DFT results

## WF$_{6}$ on clean amorphous HfO$_{2}$, coverage 0.84 per nm², reacted: split into WF5 (on Hf and O) and F (on Hf), 1 W-F bond opened
HSE06-D3//r2SCAN+rVV10 results
remark: not checked against measurements; one small patch, and a learned potential made the glass; other products may be lower
reactive adsorption energy from the gas (negative if exothermic): -3.30 eV

## O$_{2}$ on the α-cristobalite SiO$_{2}$(101) facet with 4.9 OCH$_{3}$ moieties per nm², coverage 0.61 per nm², reacted: O2H (with H from the surface, on C)
r2SCAN+rVV10 results
remark: not checked against measurements; other products may be lower
reactive adsorption energy from the gas (negative if exothermic): -1.23 eV